Relaxed structures from a DFT study of these cases:
- an O vacancy with added H near the interface of amorphous HfO2 on amorphous SiO2 (model 2)
- an O vacancy near the interface of amorphous HfO2 on amorphous SiO2 (model 2)

They can include metastable forms and reference structures, such as a clean host or a free molecule. Learned potentials proposed many of the starting structures, and made any amorphous part.

A periodic cell (HHf40O149Si35, charge +2, net moment 1 μB), relaxed in r2SCAN:
225
Lattice="11 0 0 0 11 0 0 0 24.807" pbc="T T T"
O 3.132 1.671 0.018
Hf 7.714 1.772 0.285
O 4.953 9.41 0.446
O 7.245 8.076 0.483
O 2.42 9.896 0.45
Hf 1.409 0.743 0.667
O 0.75 7.653 0.711
O 8.717 3.338 1.036
Hf 6.673 4.527 1.084
O 5.354 6.18 1.175
Hf 8.653 9.294 1.244
O 4.575 3.84 1.425
Hf 10.532 4.203 1.452
Hf 4.532 1.861 1.615
Hf 3.394 5.544 1.594
O 8.252 0.225 1.701
O 0.291 2.22 1.655
Hf 5.413 8.065 1.823
O 6.545 2.224 2.023
O 3.381 7.755 1.952
O 1.562 4.498 2.144
Hf 1.563 8.704 2.128
O 0.666 10.671 2.243
O 9.918 8.547 2.482
O 2.755 1.271 2.6
O 7.399 5.218 2.723
O 5.114 0.301 2.896
O 6.821 9.245 2.867
O 10.264 5.501 2.98
Hf 7.079 0.403 3.326
Hf 0.679 1.385 3.534
O 3.276 5.658 3.64
O 1.171 7.276 3.627
O 5.418 7.216 3.932
Hf 1.264 5.18 3.99
Hf 10.118 7.326 3.989
O 2.309 9.656 4.151
Hf 3.635 0.205 4.293
O 0.03 3.198 4.41
Hf 7.242 5.531 4.597
O 7.575 1.804 4.708
O 10.227 0.764 4.83
O 8.258 7.325 4.797
O 7.895 10.175 4.925
O 5.54 4.446 5.04
Hf 6.49 8.628 4.999
O 2.005 1.313 5.058
O 4.487 1.918 5.058
Hf 4.28 6.026 5.339
O 10.705 8.902 5.267
O 4.972 10.006 5.281
O 8.167 4.085 5.499
O 10.942 5.969 5.477
O 2.434 4.556 5.629
Hf 9.483 2.587 5.697
Hf 1.642 8.973 5.905
Hf 6.205 2.682 5.96
Hf 9.458 10.364 6.146
Hf 2.923 2.755 6.177
O 6.3 6.697 6.168
O 3.044 7.489 6.188
O 2.821 10.377 6.886
O 6.042 0.931 7.075
O 8.892 1.08 7.146
O 6.398 8.979 7.054
O 4.526 3.132 7.28
O 10.096 3.756 7.333
Hf 0.045 5.586 7.347
O 0.316 10.149 7.467
Hf 4.894 10.271 7.503
O 4.383 5.687 7.582
O 8.986 8.878 7.587
O 0.977 7.537 7.717
O 1.828 2.191 7.755
O 7.141 3.305 7.799
Hf 7.477 7.384 7.777
O 9.33 6.326 8.079
O 1.801 5.043 8.239
Hf 2.986 6.873 8.198
Hf 1.727 0.203 8.606
Hf 7.284 1.272 8.747
Hf 5.312 4.178 8.786
O 3.949 8.572 8.791
Hf 10.575 8.643 8.799
Hf 8.712 4.314 8.945
O 6.958 5.556 8.894
O 3.613 0.548 9.098
O 6.04 10.626 9.161
Hf 1.437 3.373 9.386
O 7.093 8.099 9.541
O 5.824 2.414 9.743
O 8.816 2.446 9.692
O 10.753 4.577 9.704
O 0.518 1.526 9.753
O 1.64 9.546 9.944
O 3.386 3.473 10.016
O 10.203 10.004 10.261
O 8.034 0.146 10.385
O 4.98 5.435 10.435
O 2.632 6.752 10.399
O 10.831 7.404 10.439
H 1.656 6.825 10.496
Hf 4.397 1.394 10.823
O 8.581 5.412 10.843
Hf 3.459 8.816 10.81
Hf 6.538 9.64 10.824
Hf 9.83 0.998 10.855
Hf 6.709 6.505 10.936
O 5.231 7.991 11.263
O 4.541 10.383 11.269
Hf 10.435 5.418 11.51
Hf 3.505 4.838 11.643
O 2.676 1.723 11.842
O 7.852 8.053 11.843
Hf 0.196 9.021 11.815
O 9.979 3.341 11.983
O 5.977 1.236 12.1
O 0.387 0.358 12.239
O 2.14 8.987 12.599
O 8.635 1.312 12.732
O 4.772 3.792 12.733
O 6.373 5.848 12.775
O 0.266 7.044 12.787
O 7.188 10.119 12.911
Si 1.635 1.166 12.95
Si 7.093 0.754 13.088
Si 8.929 2.907 13.129
O 7.474 3.539 13.053
O 2.642 5.858 13.143
O 9.735 9.357 13.087
Si 8.232 8.83 13.194
Si 6.131 4.405 13.416
O 0.27 4.863 13.697
Si 1.236 6.213 13.825
O 1.133 2.392 13.881
O 2.424 0.171 13.959
Si 2.342 9.586 14.15
O 7.87 8.077 14.544
O 6.862 1.1 14.623
O 9.653 3.025 14.567
Si 0.212 3.48 14.607
O 3.688 8.925 14.696
O 6.046 4.414 15.023
O 1.078 9.262 15.121
O 1.324 6.758 15.341
O 8.301 5.709 15.645
O 5.901 9.894 15.705
Si 6.043 0.482 15.872
Si 8.468 7.324 15.851
O 4.558 1.128 15.972
O 9.999 7.768 15.952
Si 4.621 8.949 16.013
O 0.712 3.913 16.058
Si 0.576 8.027 16.077
Si 7.114 4.722 16.204
O 5.144 7.466 16.308
O 7.677 3.348 16.823
O 2.61 2.487 17.028
O 6.866 0.872 17.201
O 7.613 7.74 17.162
Si 4.046 1.858 17.341
O 3.791 9.497 17.278
O 6.356 5.462 17.419
Si 1.343 3.378 17.452
Si 6.167 7.049 17.501
O 0.876 8.26 17.645
Si 6.803 2.388 17.794
O 5.241 2.867 17.777
O 0.14 2.595 18.22
O 3.897 0.798 18.547
O 1.889 4.529 18.463
Si 3.579 10.235 18.708
O 5.565 7.463 18.901
Si 0.796 9.064 19.08
O 2.061 10.04 19.148
O 10.519 10.056 19.215
O 7.397 2.359 19.265
O 9.571 4.324 19.544
Si 10.563 3.029 19.681
O 4.535 9.649 19.857
Si 2.039 4.411 20.09
O 8.141 10.916 20.151
Si 5.201 8.246 20.251
Si 8.129 1.502 20.408
O 9.713 1.882 20.411
O 0.794 8.094 20.373
Si 9.46 10.012 20.441
O 3.491 3.855 20.526
O 7.825 6.22 20.512
O 9.033 8.472 20.486
O 0.864 3.395 20.583
Si 9.045 5.191 20.814
O 1.839 5.829 20.786
O 6.534 8.524 21.095
O 4.253 7.31 21.152
Si 7.889 7.673 21.246
O 10.278 6.077 21.303
Si 0.698 6.813 21.353
O 5.939 4.127 21.603
O 7.352 1.904 21.766
Si 4.359 3.954 21.884
O 10.063 10.404 21.892
O 8.541 4.214 22.006
Si 7.182 3.415 22.351
O 4.208 2.481 22.613
O 3.915 5.277 22.732
Si 4.302 6.877 22.712
O 8.229 7.549 22.831
O 0.93 7.108 22.921
O 3.881 10.748 23.203
O 5.784 6.955 23.334
Si 10.005 10.84 23.438
O 3.482 8.073 23.489
Si 4.239 1.265 23.654
O 8.837 0.911 23.775
O 0.408 0.526 23.851
O 6.882 3.282 23.948
Si 7.243 7.033 24
Si 3.686 9.484 24.267
Si 0.973 6.479 24.423
O 9.688 9.605 24.458
O 7.693 5.655 24.645
O 5.538 1.214 24.673
O 10.887 5.284 24.691
O 2.429 5.847 24.748

A periodic cell (HHf40O149Si35, charge +1), relaxed in r2SCAN:
225
Lattice="11 0 0 0 11 0 0 0 24.807" pbc="T T T"
O 3.104 1.667 0.014
Hf 7.694 1.767 0.309
O 4.943 9.389 0.441
O 7.227 8.04 0.48
O 2.409 9.887 0.454
Hf 1.386 0.722 0.67
O 0.721 7.664 0.704
O 8.691 3.334 1.047
Hf 6.636 4.515 1.087
O 5.311 6.162 1.144
Hf 8.605 9.269 1.282
O 4.536 3.832 1.439
Hf 10.511 4.192 1.474
Hf 4.5 1.852 1.624
O 0.266 2.204 1.635
Hf 3.356 5.534 1.624
O 8.217 0.218 1.71
Hf 5.387 8.033 1.825
O 6.509 2.242 2.02
O 3.357 7.742 1.954
O 1.536 4.482 2.152
Hf 1.536 8.688 2.151
O 0.638 10.65 2.236
O 9.871 8.517 2.508
O 2.725 1.247 2.59
O 7.373 5.272 2.682
O 6.814 9.218 2.84
O 5.086 0.29 2.891
O 10.226 5.478 2.997
Hf 7.046 0.371 3.341
Hf 0.653 1.38 3.527
O 1.135 7.239 3.589
O 3.244 5.647 3.668
O 5.395 7.198 3.906
Hf 1.241 5.155 4.014
Hf 10.094 7.297 4.026
O 2.278 9.622 4.157
Hf 3.594 0.18 4.299
O 10.999 3.191 4.374
Hf 7.176 5.52 4.571
O 7.548 1.776 4.69
O 10.188 0.755 4.775
O 8.236 7.291 4.862
O 7.874 10.143 4.91
O 1.966 1.307 5.049
O 5.495 4.418 5.01
Hf 6.448 8.604 4.993
O 4.447 1.884 5.059
O 4.956 9.989 5.249
O 10.707 8.877 5.269
O 8.113 4.068 5.435
Hf 4.237 6.002 5.398
O 10.956 5.969 5.493
Hf 9.438 2.581 5.658
O 2.398 4.524 5.654
Hf 6.168 2.657 5.943
Hf 1.645 8.948 5.952
O 6.228 6.663 6.134
Hf 9.457 10.352 6.115
Hf 2.892 2.718 6.216
O 3.038 7.472 6.219
O 2.809 10.389 6.853
O 6.034 0.896 7.042
O 6.344 8.923 7.032
O 8.906 1.07 7.107
O 10.035 3.779 7.243
O 4.527 3.124 7.257
Hf 0.078 5.549 7.376
O 8.917 8.926 7.533
O 0.321 10.097 7.477
Hf 4.865 10.243 7.503
O 4.377 5.677 7.644
Hf 7.481 7.348 7.712
O 1.852 2.153 7.801
O 7.146 3.244 7.759
O 0.992 7.52 7.75
O 9.413 6.456 8.061
O 1.832 5.011 8.253
Hf 2.971 6.838 8.325
Hf 1.706 0.187 8.636
Hf 7.294 1.225 8.706
Hf 10.479 8.548 8.742
Hf 5.37 4.139 8.765
O 7.024 5.533 8.754
O 3.936 8.605 8.775
Hf 8.735 4.273 8.927
O 3.626 0.498 9.062
O 6.071 10.572 9.116
Hf 1.457 3.406 9.499
O 7.168 8.051 9.495
O 10.74 4.571 9.556
O 5.848 2.337 9.705
O 8.823 2.412 9.667
O 0.519 1.532 9.765
O 3.479 3.503 9.994
O 1.699 9.564 10.041
O 10.238 10.006 10.174
O 8.036 0.124 10.372
O 2.934 6.72 10.439
O 10.746 7.42 10.441
O 5.218 5.284 10.466
O 8.646 5.369 10.743
Hf 9.837 0.964 10.828
Hf 4.42 1.323 10.783
Hf 3.51 8.718 10.807
Hf 6.58 9.582 10.781
Hf 6.85 6.465 10.905
O 5.333 7.946 11.245
O 4.621 10.332 11.25
Hf 10.611 5.428 11.419
Hf 3.487 4.964 11.466
Hf 0.267 9.008 11.71
O 2.693 1.671 11.779
O 7.938 8.078 11.797
O 9.978 3.423 11.974
O 0.388 0.362 12.215
O 5.923 1.307 12.161
O 2.172 8.969 12.626
O 8.625 1.367 12.681
O 4.691 4.098 12.841
O 6.564 5.941 12.804
O 0.371 7.035 12.764
Si 1.647 1.161 12.899
O 7.236 10.145 12.859
O 9.817 9.361 13.037
Si 7.096 0.778 13.055
Si 8.91 2.968 13.082
O 7.424 3.544 13.075
Si 8.305 8.867 13.14
Si 6.15 4.529 13.417
O 2.738 5.969 13.405
O 0.338 4.865 13.733
O 1.142 2.384 13.842
O 2.432 0.189 13.943
Si 1.169 6.252 13.92
H 3.417 5.939 14.096
Si 2.348 9.607 14.142
O 9.649 3.051 14.528
O 7.919 8.144 14.512
O 6.91 1.06 14.617
Si 0.218 3.452 14.581
O 3.686 8.938 14.722
O 6.084 4.549 15.039
O 1.111 9.3 15.165
O 1.253 6.785 15.431
O 8.359 5.791 15.689
Si 8.469 7.417 15.848
O 5.905 9.893 15.754
Si 6.075 0.485 15.864
O 4.587 1.132 15.968
O 9.981 7.907 16.022
Si 4.609 8.97 16.042
O 0.714 3.855 16.051
Si 0.562 8.112 16.136
Si 7.166 4.793 16.212
O 5.104 7.466 16.324
O 7.7 3.395 16.81
O 2.623 2.462 17.038
O 7.573 7.828 17.137
O 6.896 0.906 17.187
Si 4.075 1.861 17.335
O 3.776 9.506 17.311
O 6.409 5.508 17.449
Si 1.343 3.343 17.45
Si 6.163 7.087 17.505
O 0.893 8.309 17.7
Si 6.826 2.425 17.769
O 5.258 2.893 17.753
O 0.143 2.569 18.232
O 1.884 4.507 18.451
O 3.946 0.813 18.555
Si 3.584 10.261 18.736
O 5.552 7.497 18.902
Si 0.805 9.111 19.133
O 7.411 2.387 19.245
O 2.063 10.101 19.188
O 10.517 10.087 19.253
O 9.572 4.32 19.539
Si 10.56 3.023 19.685
O 4.525 9.664 19.89
Si 2.031 4.413 20.081
O 8.12 10.927 20.13
Si 5.188 8.254 20.267
Si 8.118 1.513 20.394
O 9.706 1.881 20.417
O 0.801 8.132 20.418
O 3.481 3.861 20.527
O 7.814 6.218 20.497
O 9.008 8.475 20.466
Si 9.429 10.018 20.452
O 0.858 3.399 20.587
O 1.82 5.843 20.749
Si 9.034 5.189 20.804
O 4.236 7.307 21.149
O 6.525 8.523 21.105
Si 7.879 7.667 21.244
O 10.264 6.09 21.277
Si 0.689 6.817 21.358
O 5.923 4.129 21.612
O 7.333 1.907 21.745
Si 4.343 3.95 21.893
O 10.003 10.391 21.913
O 8.528 4.211 21.993
Si 7.17 3.41 22.354
O 4.189 2.475 22.613
O 3.889 5.277 22.731
Si 4.282 6.875 22.715
O 8.22 7.527 22.825
O 0.917 7.076 22.926
O 3.865 10.741 23.205
O 5.769 6.96 23.313
O 3.458 8.069 23.483
Si 9.96 10.83 23.463
Si 4.216 1.259 23.663
O 8.814 0.927 23.779
O 0.381 0.49 23.853
O 6.865 3.257 23.941
Si 7.225 7.013 23.993
Si 3.671 9.476 24.275
Si 0.948 6.471 24.443
O 9.622 9.604 24.478
O 7.649 5.618 24.609
O 5.512 1.207 24.68
O 10.856 5.281 24.71
O 2.402 5.838 24.765

A periodic cell (HHf40O149Si35, charge +1), relaxed in r2SCAN:
225
Lattice="11 0 0 0 11 0 0 0 24.807" pbc="T T T"
O 3.122 1.671 0.014
Hf 7.716 1.771 0.302
O 4.96 9.393 0.438
O 7.244 8.046 0.483
O 2.426 9.896 0.454
Hf 1.402 0.732 0.666
O 0.739 7.674 0.71
O 8.713 3.339 1.039
Hf 6.652 4.517 1.088
O 5.333 6.17 1.154
Hf 8.624 9.28 1.276
O 4.554 3.839 1.43
Hf 10.529 4.201 1.468
Hf 4.521 1.859 1.62
O 0.287 2.214 1.637
Hf 3.377 5.544 1.612
O 8.241 0.228 1.71
Hf 5.407 8.045 1.826
O 6.531 2.25 2.016
O 3.377 7.753 1.951
O 1.557 4.491 2.147
Hf 1.559 8.701 2.147
O 0.658 10.663 2.237
O 9.897 8.536 2.501
O 2.749 1.256 2.589
O 7.386 5.254 2.696
O 6.831 9.233 2.844
O 5.111 0.303 2.893
O 10.249 5.49 2.989
Hf 7.072 0.389 3.342
Hf 0.674 1.388 3.528
O 1.16 7.252 3.587
O 3.27 5.66 3.656
O 5.417 7.21 3.915
Hf 1.266 5.17 4.004
Hf 10.117 7.312 4.013
O 2.3 9.641 4.158
Hf 3.623 0.195 4.298
O 0.02 3.2 4.379
Hf 7.206 5.532 4.58
O 7.567 1.795 4.698
O 10.215 0.765 4.791
O 8.255 7.31 4.822
O 7.898 10.16 4.911
O 1.994 1.318 5.043
O 5.521 4.439 5.032
Hf 6.479 8.617 4.995
O 4.475 1.901 5.059
O 10.726 8.888 5.268
O 4.977 9.999 5.256
Hf 4.259 6.025 5.387
O 8.147 4.084 5.451
O 10.969 5.976 5.483
O 2.431 4.538 5.635
Hf 9.468 2.594 5.67
Hf 1.665 8.973 5.948
Hf 6.191 2.674 5.956
O 6.267 6.692 6.148
Hf 9.479 10.358 6.123
Hf 2.915 2.736 6.203
O 3.054 7.497 6.202
O 2.835 10.411 6.866
O 6.384 8.961 7.037
O 6.054 0.914 7.054
O 8.918 1.076 7.118
O 4.535 3.129 7.272
O 10.073 3.781 7.265
Hf 0.079 5.58 7.364
O 0.333 10.136 7.461
Hf 4.89 10.251 7.505
O 4.391 5.693 7.629
O 8.96 8.92 7.559
O 0.998 7.539 7.742
O 1.822 2.165 7.759
O 7.162 3.272 7.774
Hf 7.489 7.375 7.752
O 9.384 6.408 8.055
O 1.846 5.029 8.22
Hf 2.987 6.867 8.313
Hf 1.719 0.208 8.63
Hf 7.324 1.238 8.707
Hf 5.361 4.173 8.777
O 7.023 5.552 8.799
O 3.95 8.639 8.768
Hf 10.532 8.605 8.774
Hf 8.743 4.308 8.928
O 3.606 0.583 9.108
O 6.054 10.618 9.141
Hf 1.48 3.424 9.426
O 7.124 8.088 9.516
O 10.766 4.601 9.587
O 5.885 2.362 9.722
O 8.855 2.429 9.656
O 0.575 1.545 9.807
O 3.483 3.419 10.007
O 1.661 9.549 9.992
O 10.233 10.031 10.213
O 8.039 0.151 10.382
O 5.159 5.34 10.439
O 2.882 6.744 10.383
O 10.713 7.424 10.433
Hf 9.836 0.999 10.844
Hf 4.45 1.432 10.77
O 8.639 5.378 10.789
Hf 3.47 8.735 10.81
Hf 6.529 9.622 10.813
Hf 6.798 6.481 10.924
O 4.531 10.392 11.239
O 5.296 7.991 11.261
Hf 10.57 5.408 11.448
Hf 3.449 5.035 11.556
Hf 0.215 8.961 11.749
H 2.225 2.771 11.789
O 7.893 8.078 11.818
O 2.603 1.842 11.996
O 9.984 3.367 11.972
O 5.947 1.261 12.127
O 0.361 0.367 12.271
O 2.131 8.962 12.611
O 8.633 1.348 12.718
O 4.713 3.922 12.701
O 6.459 5.903 12.79
O 0.29 7.013 12.768
O 7.215 10.139 12.891
O 7.414 3.537 12.986
Si 7.099 0.772 13.073
Si 1.524 1.13 13.087
Si 8.891 2.964 13.082
O 9.781 9.356 13.06
O 2.705 5.948 13.189
Si 8.271 8.852 13.166
Si 6.095 4.455 13.366
O 0.342 4.844 13.722
Si 1.271 6.216 13.825
O 2.442 0.146 13.959
O 1.026 2.316 14.041
Si 2.337 9.55 14.143
O 9.571 3.124 14.546
O 7.894 8.119 14.53
O 6.872 1.095 14.618
Si 0.142 3.511 14.655
O 3.694 8.915 14.688
O 6.054 4.425 14.987
O 1.09 9.271 15.151
O 1.306 6.761 15.352
O 8.301 5.732 15.635
O 5.892 9.901 15.712
Si 8.463 7.348 15.835
Si 6.042 0.49 15.859
O 4.556 1.141 15.962
O 9.991 7.794 15.978
Si 4.615 8.951 16.007
O 0.622 3.92 16.124
Si 0.572 8.029 16.088
Si 7.112 4.733 16.166
O 5.13 7.467 16.308
O 7.667 3.36 16.807
O 2.607 2.518 17.007
O 7.598 7.754 17.147
O 6.857 0.881 17.193
Si 4.037 1.87 17.328
O 3.773 9.5 17.266
O 6.354 5.462 17.394
Si 1.324 3.369 17.473
Si 6.162 7.046 17.488
O 0.877 8.253 17.66
Si 6.802 2.399 17.78
O 5.235 2.868 17.783
O 0.164 2.545 18.265
O 3.863 0.805 18.528
O 1.867 4.517 18.491
Si 3.575 10.236 18.697
O 5.558 7.443 18.896
Si 0.797 9.054 19.093
O 7.413 2.359 19.247
O 2.069 10.022 19.17
O 10.525 10.053 19.232
O 9.586 4.304 19.551
Si 10.57 3.003 19.71
O 4.557 9.655 19.829
Si 2.031 4.4 20.115
O 8.135 10.906 20.135
Si 5.199 8.243 20.238
Si 8.12 1.492 20.399
O 9.706 1.865 20.436
O 0.787 8.082 20.384
Si 9.45 10 20.445
O 3.488 3.85 20.537
O 7.826 6.201 20.505
O 9.027 8.458 20.471
O 0.863 3.38 20.621
Si 9.044 5.172 20.815
O 1.832 5.819 20.808
O 4.239 7.324 21.145
O 6.535 8.511 21.08
Si 7.887 7.656 21.238
O 10.27 6.064 21.308
Si 0.688 6.804 21.369
O 5.937 4.126 21.608
O 7.328 1.89 21.748
Si 4.359 3.954 21.895
O 10.031 10.382 21.904
O 8.538 4.189 21.999
Si 7.175 3.397 22.352
O 4.209 2.481 22.621
O 3.913 5.285 22.73
Si 4.293 6.887 22.707
O 8.224 7.533 22.822
O 0.913 7.106 22.932
O 3.881 10.745 23.203
O 5.777 6.976 23.316
O 3.467 8.076 23.482
Si 9.98 10.829 23.451
Si 4.235 1.261 23.663
O 8.832 0.925 23.77
O 0.397 0.493 23.851
O 6.875 3.256 23.942
Si 7.234 7.02 23.993
Si 3.686 9.481 24.272
Si 0.96 6.487 24.441
O 9.64 9.606 24.472
O 7.658 5.624 24.609
O 5.53 1.204 24.682
O 10.871 5.294 24.709
O 2.416 5.852 24.758

A periodic cell (HHf40O149Si35, charge +1), relaxed in r2SCAN:
225
Lattice="11 0 0 0 11 0 0 0 24.807" pbc="T T T"
O 3.112 1.663 0.011
Hf 7.702 1.762 0.303
O 4.947 9.388 0.44
O 2.412 9.883 0.449
O 7.231 8.041 0.482
Hf 1.392 0.724 0.669
O 0.727 7.656 0.703
O 8.698 3.329 1.041
Hf 6.639 4.507 1.09
O 5.319 6.16 1.148
Hf 8.611 9.275 1.271
O 4.538 3.83 1.432
Hf 10.516 4.192 1.46
Hf 4.506 1.851 1.62
O 0.272 2.205 1.631
Hf 3.36 5.535 1.608
O 8.222 0.219 1.711
Hf 5.391 8.034 1.824
O 3.359 7.742 1.946
O 6.514 2.244 2.013
O 1.541 4.484 2.142
Hf 1.539 8.69 2.142
O 0.638 10.651 2.23
O 9.875 8.519 2.495
O 2.73 1.246 2.587
O 7.373 5.246 2.696
O 6.81 9.221 2.843
O 5.09 0.299 2.898
O 10.233 5.485 2.977
Hf 7.05 0.379 3.344
Hf 0.649 1.38 3.526
O 1.137 7.247 3.592
O 3.247 5.655 3.651
O 5.395 7.195 3.91
Hf 1.242 5.162 3.999
Hf 10.091 7.299 4.012
O 2.278 9.633 4.144
Hf 3.597 0.19 4.303
O 10.99 3.189 4.366
Hf 7.178 5.516 4.58
O 7.537 1.782 4.699
O 10.191 0.75 4.787
O 8.23 7.293 4.837
O 7.873 10.146 4.907
O 1.966 1.319 5.041
O 5.49 4.422 5.017
Hf 6.454 8.603 4.99
O 4.45 1.891 5.067
O 10.699 8.883 5.256
O 4.957 9.986 5.251
Hf 4.234 6.004 5.383
O 8.109 4.067 5.46
O 10.938 5.958 5.474
O 2.411 4.537 5.634
Hf 9.439 2.578 5.665
Hf 1.635 8.964 5.929
Hf 6.168 2.671 5.967
O 6.229 6.665 6.144
Hf 9.448 10.347 6.121
Hf 2.894 2.732 6.206
O 3.022 7.48 6.197
O 2.81 10.405 6.832
O 6.368 8.938 7.029
O 6.025 0.909 7.055
O 8.885 1.06 7.112
O 4.514 3.13 7.271
O 10.05 3.744 7.252
Hf 0.035 5.545 7.358
O 8.953 8.889 7.549
O 0.315 10.137 7.452
Hf 4.87 10.243 7.491
O 4.356 5.686 7.654
Hf 7.466 7.343 7.734
O 0.948 7.527 7.723
O 1.838 2.163 7.78
O 7.126 3.267 7.785
O 9.318 6.342 8.025
O 1.803 5.024 8.22
Hf 2.937 6.859 8.275
Hf 1.698 0.221 8.606
Hf 7.29 1.234 8.719
O 3.922 8.617 8.743
Hf 5.308 4.143 8.816
O 6.951 5.546 8.827
Hf 10.52 8.619 8.774
Hf 8.697 4.302 8.934
O 3.607 0.491 9.078
O 6.07 10.568 9.113
Hf 1.435 3.433 9.475
O 7.169 8.052 9.516
O 10.71 4.6 9.563
O 5.84 2.339 9.725
O 8.824 2.419 9.654
O 0.536 1.545 9.774
O 3.438 3.491 9.99
O 1.64 9.529 9.979
O 10.219 10.044 10.204
O 8.013 0.149 10.402
O 2.871 6.753 10.384
O 10.693 7.434 10.431
O 5.162 5.237 10.566
Hf 9.834 1.008 10.842
Hf 4.402 1.339 10.778
O 8.607 5.36 10.79
Hf 3.481 8.759 10.771
Hf 6.571 9.586 10.783
Hf 6.781 6.462 10.912
O 5.287 7.948 11.198
O 4.612 10.345 11.25
Hf 10.576 5.454 11.424
Hf 3.311 5.09 11.461
Hf 0.237 9.006 11.742
O 7.881 8.062 11.832
O 2.737 1.713 11.861
O 10.01 3.346 11.944
O 0.392 0.406 12.238
O 5.889 1.332 12.2
O 2.165 9.008 12.598
O 8.605 1.358 12.694
O 0.337 7.063 12.748
O 6.443 5.947 12.832
Si 1.648 1.188 12.938
O 4.771 3.907 12.906
O 7.196 10.145 12.877
O 9.773 9.387 13.031
Si 7.076 0.778 13.065
Si 8.956 2.941 13.085
O 7.504 3.604 13.069
O 2.679 5.836 13.21
Si 8.27 8.867 13.158
H 4.376 3.253 13.499
Si 6.237 4.533 13.481
O 0.258 4.9 13.709
Si 1.252 6.225 13.822
O 1.192 2.438 13.872
O 2.423 0.199 13.972
Si 2.352 9.609 14.134
O 9.678 3.021 14.533
O 7.916 8.137 14.532
O 6.909 1.093 14.625
Si 0.228 3.502 14.58
O 3.701 8.956 14.699
O 6.117 4.466 15.081
O 1.109 9.291 15.14
O 1.313 6.778 15.344
O 8.352 5.769 15.686
O 5.908 9.914 15.734
Si 6.074 0.501 15.867
Si 8.493 7.396 15.85
O 4.593 1.174 15.954
O 10.015 7.847 15.989
Si 4.624 8.967 16.016
O 0.713 3.913 16.051
Si 0.601 8.059 16.083
Si 7.188 4.775 16.262
O 5.151 7.481 16.313
O 7.725 3.388 16.873
O 2.632 2.508 17.018
O 6.886 0.903 17.2
O 7.617 7.812 17.152
Si 4.068 1.88 17.333
O 3.796 9.504 17.29
Si 1.347 3.383 17.44
O 6.414 5.513 17.467
Si 6.188 7.099 17.506
O 0.913 8.271 17.657
Si 6.823 2.413 17.803
O 5.26 2.894 17.772
O 0.153 2.59 18.214
O 3.915 0.813 18.531
O 1.888 4.53 18.46
Si 3.587 10.252 18.714
O 5.574 7.513 18.9
Si 0.813 9.07 19.089
O 2.07 10.062 19.164
O 10.526 10.051 19.228
O 7.392 2.362 19.281
O 9.566 4.314 19.535
Si 10.565 3.023 19.672
O 4.54 9.678 19.873
Si 2.038 4.409 20.087
O 8.142 10.909 20.134
Si 5.203 8.27 20.262
Si 8.134 1.492 20.408
O 9.719 1.872 20.398
O 0.805 8.097 20.381
Si 9.455 10 20.444
O 3.488 3.847 20.522
O 7.817 6.213 20.508
O 9.027 8.46 20.479
O 0.861 3.395 20.579
Si 9.037 5.182 20.806
O 1.838 5.827 20.783
O 4.25 7.319 21.143
O 6.538 8.531 21.108
O 10.275 6.071 21.278
Si 7.886 7.664 21.251
Si 0.694 6.808 21.353
O 5.935 4.105 21.6
O 7.36 1.887 21.767
Si 4.355 3.941 21.885
O 10.031 10.39 21.902
O 8.535 4.201 21.994
Si 7.18 3.397 22.354
O 4.196 2.47 22.611
O 3.911 5.274 22.718
Si 4.294 6.875 22.705
O 8.228 7.524 22.831
O 0.912 7.094 22.921
O 3.871 10.736 23.201
O 5.779 6.957 23.312
O 3.468 8.065 23.479
Si 9.977 10.823 23.455
Si 4.223 1.253 23.66
O 0.395 0.488 23.849
O 8.829 0.916 23.782
O 6.868 3.256 23.941
Si 7.232 7.009 23.998
Si 3.675 9.472 24.271
Si 0.952 6.472 24.431
O 9.635 9.596 24.469
O 7.658 5.617 24.62
O 5.519 1.201 24.677
O 10.863 5.279 24.694
O 2.408 5.838 24.748
